DFT results

Task: estimate the DFT-r2SCAN result for Ga4ZnIr (I4/mcm) (remark: metallic, and in good metals electrons carry most of the heat).
Answer: ratio of bulk to shear moduli (K/G) 4.23, P-wave velocity V_P 3.95 km s⁻¹, S-wave velocity V_S 1.67 km s⁻¹, mean acoustic wave velocity 1.89 km s⁻¹, Debye temperature 222 K and minimum phonon thermal conductivity 0.63 W/mK

Task: estimate the r2SCAN+rVV10 result for C8H12CaN2O8 (P2_1/c).
Answer: ratio of bulk to shear moduli (K/G) 2.11, P-wave velocity V_P 5.37 km s⁻¹, S-wave velocity V_S 2.89 km s⁻¹, mean acoustic wave velocity 3.23 km s⁻¹, Debye temperature 467 K and minimum phonon thermal conductivity 1.5 W/mK

Task: estimate the DFT-r2SCAN result for Al2CS (P-4m2).
Answer: ratio of bulk to shear moduli (K/G) 1.64, P-wave velocity V_P 9.10 km s⁻¹, S-wave velocity V_S 5.28 km s⁻¹, mean acoustic wave velocity 5.86 km s⁻¹, Debye temperature 704 K and minimum phonon thermal conductivity 1.8 W/mK

Q: What does r2SCAN+U give for V4Pd3CaO12 (R-3)?
A: The ratio of bulk to shear moduli (K/G) is 2.17, the P-wave velocity V_P is 7.69 km s⁻¹, the S-wave velocity V_S is 4.11 km s⁻¹, the mean acoustic wave velocity is 4.59 km s⁻¹, the Debye temperature is 630 K and the minimum phonon thermal conductivity is 1.9 W/mK.